First-principles data

Task: estimate the HSE06 on r2SCAN geometries result for a Zn atom (bonded to 4 O; 3.13 Å from the defect) at an O vacancy holding one H (charge -1; as H on metal; the missing O was bonded to 1 In, 1 Ga and 1 Zn; nearest metals Zn at 1.7 Å, Ga at 1.7 Å, In at 2.3 Å, In at 2.8 Å and Zn at 3.2 Å) in amorphous InGaZnO_x (In/Ga/Zn molar ratio 2/1/3) (remark: such values missed their lab check; a learned potential made the glass; it may ionize in a larger cell; metals trap two of the electrons, and in HSE06 such forms are almost never as stable as charge +1).
Answer: QCC C_Q for Zn-67 28.8 MHz

Q: What does r2SCAN give for Bi on Ga's site in zinc-blende GaAs [F-43m] (charge 0) (remark: such values missed their lab check; one k-point can split like atoms by about 0.3 eV)?
A: The average initial-state As 3d core-level shift (CLS, binding-energy scale) from pristine bulk for 3 atoms in the shell 2.8 Å from the defect center, lower in value of the shell's 2 environments is -0.17 eV, the initial-state As 3d core-level shift (CLS, binding-energy scale) from pristine bulk for one atom in the shell 2.8 Å from the defect center, higher in value of the shell's 2 site classes is -0.07 eV and the initial-state As 3d core-level binding-energy shift relative to the perfect crystal, averaged over 4 atoms 4.7 Å from the defect center is 0.05 eV.

Task: estimate the LC-ωPBE-D3(BJ)/SMD//B3LYP-D4 result for Ge–Si oxidation by HO2⁻(aq) in SiGe modeled as the Ge(SiH3)(OH)F-SiH3 cluster (3 further explicit waters, etchant at 1 mol/L, multistep oxidation) (remark: this method missed its lab check; the change with temperature is unreliable; ωB97M-V's barriers for Ge and SiGe are far above those from measured etch rates).
Answer: lg(k/s⁻¹) per bond from Eyring theory at 80 °C and c(etchant) = 1 mol/L 4.2

Task: estimate the rev-vdW-DF2 result for cyclo-CCHCH2CH2CHCHCH2CH adsorbed on Pt(111).
Answer: minimum bond length from adsorbed-species carbon to surface platinum 2.05 Å and longest C-C bond length in the adsorbate 1.53 Å

Task: estimate the RPBE//rev-vdW-DF2 result for the reaction HCOOH* → HCOO* + H* on Ir(111) precovered with 1.2 (EtCp) per nm² (1.61 nm² cell) (remark: the reactant is unbound in this method, so this means little).
Answer: energy barrier for the surface reaction from the adsorbed initial state 0.19 eV

Q: What does HSE06 on r2SCAN geometries give for a Zn atom (bonded to 4 O; 3.70 Å from the defect) at interstitial H (charge +1; as a hydroxyl; nearest metals Zn at 2.3 Å, Zn at 2.3 Å, Zn at 2.5 Å, Zn at 2.6 Å and Zn at 2.6 Å) in a-GaZnO (Ga:Zn = 1:5) (remark: such values missed their lab check; a learned potential made the glass)?
A: The QCC C_Q for Zn-67 is 20.8 MHz.

Task: estimate the r2SCAN-D4/SMD//B3LYP-D4 result for aq. H2O2 oxidation of SiH2(OH)-SnH3 (Si-Sn bond, SiGeSn cluster model) (3 further explicit waters, etchant at 1 mol/L, an alternative to the lowest path found, multistep oxidation) (remark: this method missed its lab check).
Answer: Gibbs free energy of activation ΔG‡ at 25 °C for the greatest climb from the reactants or any previously reached minimum 49.0 kJ mol⁻¹

Task: estimate the HSE06 result for a vacant Si site near the boundary between Si3N4 and a Si(111) substrate (0.7 Å into the Si from interface 1, at a site bonded to 1 N + 3 Si, Fermi level at the VBM of Si, against Si) (remark: one site in one model; not checked against measurements).
Answer: E_form(q = -2) 6.03 eV

Q: What does r2SCAN give for the cadmium vacancy complexed with hydrogen in an interstitial position in cubic cadmium(II) telluride (charge +1, Cs symmetry, local vibrational mode: the 3rd highest of 3 found about its light atoms, a bend or wag of H across its bond to Te)?
A: The vibrational frequency in the harmonic approximation is 379 cm-1, the harmonic frequency calculated in the 64-atom host supercell with one k-point is 387 cm-1 and the harmonic vibrational frequency of the deuterated defect (H → D) is 272 cm-1.

Task: estimate the r2SCAN on r2SCAN+rVV10 geometries result for an I atom (in GeI2; bonded to Ge; one of 2 alike) of the adsorbed product of the step O-H* + O-GeI3* → (O)2GeI2* + HI (earlier: GeI4 binds at O-H and loses I as HI) on amorphous SiO2 bearing 4.1 OH groups per square nanometer (coverage 0.69 per nm²) (remark: one small patch, and a learned potential made the glass; the surface is metastable, as it has a lower form; the product may have lower forms).
Answer: Q_Bader of I (ground state) -0.21 e, QTAIM charge of I in the presence of the core hole, including the hole's charge 0.32 e, gain in QTAIM electron population of the adsorbate due to the core hole (exaggerates the charge transfer) 0.21 and spread of the I 3d5/2 initial-state shifts across like atoms (highest minus lowest) 0.29 eV

Q: What does r2SCAN give for an O atom (bonded to 1 In and 2 Ga; 3.37 Å from the defect) at an O vacancy (charge +2; the missing O was bonded to 3 Ga; nearest metals Ga at 2.2 Å, Ga at 2.3 Å, Ga at 2.3 Å, Ga at 3.4 Å and In at 3.4 Å) in amorphous In-Ga oxide (In:Ga = 1:5) (remark: not checked against measurements; a learned potential made the glass; without the cell's charged background, about 0.2 eV higher per unit of positive charge; with the core hole its sign may differ)?
A: The O 1s XPS binding energy shift (initial-state approximation) referenced to the mean of all O sites in the defect-free film is -0.56 eV and the defect-induced initial-state shift in the O 1s binding energy of the same atom is 0.19 eV.

Task: estimate the r2SCAN result for interstitial H in amorphous Sn-Zn oxide (Sn:Zn = 1:2) (Fermi level at the conduction band minimum, against ½H2) (remark: a learned potential made the glass; the activation energy is too high, to judge by measurements on In-Ga-Zn oxides).
Answer: σ over samples of min E_f + Em (long-range), charge +1 0.12 eV

Q: What does RPBE//rev-vdW-DF2 give for CH3CHCHC(CH3)O(ads) → CH3CCHC(CH3)O(ads) + H(ads) on Al/Cu-terminated η2-CuAl(001) in the b < c < a axis setting (remark: not checked against measurements)?
A: The reaction energy with each species adsorbed separately is 0.97 eV.

Q: What does r2SCAN on r2SCAN+rVV10 geometries give for a C atom (in C16H41HfN4; bonded to 3 H and C; one of 8 alike) of reacted Hf(NEt2)4 (turned into C16H41HfN4 (with H from the slab, on O)) on (-111)-oriented monoclinic HfO2 after surface hydroxylation (2.3 × 10¹⁴ terminal and 2.3 × 10¹⁴ bridging OH groups/cm²) (coverage 0.57 per nm²) (remark: other products may be lower)?
A: The Q_Bader of C (ground state) is 0.03 e, the QTAIM charge of C in the presence of the core hole, including the hole's charge is -1.13 e, the gain in QTAIM electron population of the adsorbate due to the core hole (exaggerates the charge transfer) is 0.09 and the spread of the C 1s initial-state shifts across like atoms (highest minus lowest) is 0.73 eV.

Q: What does optB88-vdW//rev-vdW-DF2 give for SiHCl3* dissociation to SiCl3* + H* over Si-precovered, Si-terminated TaSi2(10-12) (7.9 adatoms/nm²) (1.53 nm² cell) (remark: the same calculation in rev-vdW-DF2 missed its lab check on clean surfaces' barriers)?
A: The energy barrier for the surface reaction from the adsorbed initial state is 0.72 eV, the reverse activation energy relative to the separately adsorbed products is 0.77 eV and the apparent activation barrier, referenced to the gas-phase reactant is 0.12 eV.

Q: What does r2SCAN+rVV10//rev-vdW-DF2 give for the reaction HCOOH* → HCO* + OH* on Rh(211) precovered with 1.7 hfac per nm² (1.78 nm² cell, hfac: hexafluoroacetylacetonate) (remark: the same calculation in rev-vdW-DF2 missed its lab check on clean surfaces' barriers; the layer has a lower arrangement that the search missed; the search may have missed a lower arrangement of the layer; any barrier to entering the layer is left out; the slab's lower magnetic state isn't used)?
A: The apparent activation barrier, referenced to the gas-phase reactant is -0.58 eV.

Q: What does LAK on r2SCAN geometries give for a Ga atom (bonded to 4 O; 3.53 Å from the defect) at an O vacancy with one H 2.3 Å away (charge -1; as H on metal; the missing O was bonded to 3 Ga; the metals nearest to the vacant site are Ga at 1.0 Å, Ga at 1.7 Å, Ga at 3.0 Å, Ga at 3.5 Å and Ga at 3.6 Å) in non-crystalline Ga2O3 (remark: such values missed their lab check; a learned potential made the glass; metals trap two of the electrons; includes a lasting rearrangement of the glass)?
A: The ⁷¹Ga quadrupolar coupling constant C_Q is 11.5 MHz.

Task: estimate the HSE06-D3(BJ)//r2SCAN+rVV10 result for the reaction O-AlMeCl* + O → O-AlCl(CH2)* + OH (hydrogen abstraction by a radical; following O-H* + AlMe2Cl → O-AlMeCl* + CH4; the grafted Al is bonded to one O and two OH of the surface) on α-Al2O3(0001) bearing 15.3 bridging OH per nm² (hydroxylated) (1.37 nm² cell) (remark: not checked against measurements).
Answer: activation energy from the adsorbed state 0.19 eV, saddle-point energy relative to the reactant asymptote -0.13 eV, activation barrier for the reverse reaction, starting from the adsorbed products 0.54 eV and overall energy barrier including desorption (largest rise from any state to a subsequent one) 0.49 eV

Q: What does PBEsol on r2SCAN geometries give for an extra Ir atom in OSG (SiCOH) with a methyl group on every Si (charge +1, Fermi level at mid-gap, mean over cells' lowest sites) (remark: not checked against measurements; the glass is a bond-switching model)?
A: The E_sol vs. bulk Ir is 4.63 eV and the insertion energy relative to an isolated Ir atom is -3.74 eV.

Task: estimate the r2SCAN+rVV10 result for polar orthorhombic (Pca21) HfO2 with Sn on 6.25% of the cation sites (clamped to the polar phase's (001) plane at +2% biaxial strain, in its own lowest orientation, one quasi-random Hf30Sn2O64 cell) (remark: not checked against measurements).
Answer: total energy relative to the ferroelectric orthorhombic (Pca2_1) film -14.0 meV per formula unit

Task: estimate the ωB97M-V//ωB97X-D3(BJ) result for the gas-phase dissociation GeH3(hmds)⁺ → GeH2(hmds)⁺ + H (hmds: bis(trimethylsilyl)amido) (remark: not checked against measurements).
Answer: dissociation energy D_0 1.61 eV

Task: estimate the r2SCAN result for a free-standing 0.44 nm thick (100) film of OsSi [Pm-3m] (3 atomic layers, both faces Si-terminated).
Answer: relaxed interlayer distance between layers 1 and 2 from the top 1.452 Å and relaxed interlayer distance between layers 2 and 3 from the top 1.452 Å

Task: estimate the PBEsol result for an unsupported (100) film with a thickness of 1.21 nm, made of Ni (nickel) [Fm-3m] (7 atomic layers).
Answer: relaxed interlayer distance between layers 1 and 2 from the top 1.673 Å, relaxed interlayer distance between layers 2 and 3 from the top 1.743 Å and relaxed interlayer distance between layers 3 and 4 from the top 1.737 Å

Q: What does PBE0-D3(BJ)//ωB97X-D3(BJ) give for the gas-phase dissociative electron attachment e⁻ + W(CO)5(PMe3) → W(CO)5⁻ + PMe3 (remark: not checked against measurements)?
A: The thermochemical threshold at 0 K is 0.12 eV.

Task: estimate the r2SCAN ΔSCF on r2SCAN+rVV10 geometries result for a C atom (in C2H6Ga; bonded to 3 H and Ga; one of 2 alike) of the adsorbed product of the step N-H* + GaMe3 → N-GaMe2* + CH4 on GaN(10-10), with one NH2 on each top Ga and one H on each top N (coverage 1.01 per nm²) (remark: its lab check passed, but had no case like this; the product may have lower forms).
Answer: C 1s BE (vs. E_vac of the adsorbate-free surface, one-point calibration to experiment) 287.96 eV

Task: estimate the harmonic transition-state theory on optB88-vdW//rev-vdW-DF2 result for the reaction MoO2(acac)2* → MoO2(CH3C(O)CHC(CH2)O)(acac)* + H* on Mo(111) (acac: acetylacetonate) (remark: the same calculation in rev-vdW-DF2 missed its lab check on barriers).
Answer: log10 of the forward rate coefficient in s⁻¹ at 200 °C 10.3, log10 of the forward rate coefficient in s⁻¹ at 300 °C 10.8, log10 of the forward rate coefficient in s⁻¹ at 400 °C 11.1, log10 of the backward rate constant in site⁻¹ s⁻¹ at 300 °C and unit coverages 1.0 and log10 of the fraction of gas-phase collisions with the surface that lead to reaction at 300 °C 0.0

Task: estimate the r2SCAN with a full core hole result for an O atom (neighbours Ga at 2.07 Å (which has 5 O), In at 2.15 Å (6 O), In at 2.23 Å (5 O), In at 2.30 Å (6 O)) in amorphous In-Ga oxide (In:Ga = 2:1) (defect-free, quenched sample 5, 1 eV broadening, energy scale calibrated to ZnO's measured peak) (remark: not checked against measurements; a learned potential made the glass).
Answer: O K-edge XANES peak height (absolute cross section, peak 1 of 2) 1.38 Mb and σ_abs at O K-edge peak 2 of 2 0.60 Mb

Q: What does r2SCAN give for a Ga atom (bonded to 4 O; 3.35 Å from the defect) at interstitial H (charge +1; as a hydroxyl; nearest metals Ga at 2.5 Å, Ga at 2.5 Å, In at 2.8 Å, In at 2.8 Å and Ga at 3.2 Å) in amorphous InGaZnO4 (remark: not checked against measurements; a learned potential made the glass; includes a lasting rearrangement of the glass; without the cell's charged background, about 0.2 eV higher per unit of positive charge; with the core hole its sign may differ)?
A: The Ga 1s XPS binding energy shift (initial-state approximation) referenced to the mean of all Ga sites in the defect-free film is 0.29 eV and the defect-induced initial-state shift in the Ga 1s binding energy of the same atom is -0.18 eV.

Q: What does rev-vdW-DF2 give for N2H4 adsorbed on bare TiN(111), ending in Ti (coverage 1.08 per nm², intact) (remark: at best metastable, as a reacted form is lower in r2SCAN+rVV10)?
A: The min. d(N–Ti), adsorbate N to surface Ti is 2.23 Å.

Q: What does r2SCAN+rVV10 on rescaled rev-vdW-DF2 geometries give for out-diffusion of fluorine at the C54-TiSi2(111) surface with Si termination (axes a < b < c, the most weakly bound atom of an adsorbed layer of 4.4 F atoms/nm² (3 per cell), with the others left on the surface, from its most stable site up to 2.15 Å deep to that on the surface) (remark: not checked against measurements; the clean surface is partly reconstructed; a lower route may have been missed; the saddle leads to a state with another adatom moved; not the effective barrier, as the route passes a lower minimum that would trap the atom)?
A: The ETS − EIS without zero-point energy is 0.05 eV.

Task: estimate the HSE06 result for H_O in a-InGaSnZnO (In:Ga:Sn:Zn = 2:1:1:2) (remark: a learned potential made the glass; not checked against measurements; the RPA puts such levels lower in energy; some of its traps are shallow in r2SCAN, and may ionise in a larger cell; at some sites another trap is over 1 eV lower).
Answer: standard deviation of the (+1/-1) charge transition level over sites 0.29 eV and site-to-site standard deviation of the +1/-1 thermodynamic transition level, allowing any energy-lowering hop in each charge state 0.32 eV

Q: What does r2SCAN give for a free-standing 0.55 nm thick (001) film of ZrSi2 [Cmcm] (3 atomic layers, 300 K, current along [100], by projection on atomic spheres)?
A: The ballistic conductance projected onto layer 1 from the top (Zr + Si), normalized to the total is 38.9 % and the ballistic conductance projected onto layer 2 from the top (Zr + Si), normalized to the total is 22.1 %.